Calculated properties

At the PBEsol level, tetragonal (P42/nmc) Hf$_{0.5}$Zr$_{0.5}$O$_2$:Al with Al at a cation-site fraction of 12.5% and compensating V_O at an O-site fraction of 3.12% (Hf$_{14}$Zr$_{14}$Al$_4$O$_{62}$ SQS supercell, one configuration, matched to the polar phase's (111) plane at -2% biaxial strain, own lowest-energy orientation) (remark: the same calculation in r2SCAN+rVV10 missed its lab check; the monoclinic phase is strongly distorted; the tetragonal cell is distorted, and is tetragonal only on average) shows an energy difference with respect to the film in the monoclinic phase of -36.1 meV per formula unit.
At the PBEsol level, polar orthorhombic (Pca21) ZrO2 with Mg on 6.25% of the cation sites and compensating vacancies on 3.12% of the O sites (clamped to the polar phase's (001) plane at -2% biaxial strain, in its own lowest orientation, one quasi-random Zr30Mg2O62 cell) (remark: not checked against measurements) shows an energy difference with respect to the film in the monoclinic phase of 16.9 meV per formula unit.